Within rev-vdW-DF2, Li2ZnSiSe2S2 in No. 5 is found to have a hole effective mass mh* harmonically averaged over directions of 0.916 m_0. zinc telluride (ZnTe) in No. 186 (at 4 GPa) was studied in RS-DDH, where its theoretical band-gap energy equals 2.5 eV. In experiments on ZnTe (F-43m) at ambient pressure, the band gap is 2.3 eV (300 K).